Simulation summary

With Tersoff (force field), we obtain for SiGe [P-3m1] (-3% [0001] uniaxial strain) a volume of 21 Å^3/atom.